[WO2(C7H4O3)(OH)(H2O)]⁻(aq), distorted octahedral, singlet, ligand bound by 1 carboxyl O and 1 phenolic O; ligand, in any protonation state: salicylate / ωB97M-V/SMD//B3LYP-D4 with no outer waters / q_IAO(W) 2.05 e / intrinsic atomic orbital charge on the salicylate ligand -1.23 e / net IAO charge on the coordinated water molecule 0.11 e / IAO atomic charge averaged over the oxo O atoms -0.75 e / intrinsic atomic orbital (IAO) charge of the hydroxo ligand -0.43 e / partial charge on the most positive H atom from intrinsic atomic orbital analysis 0.430 e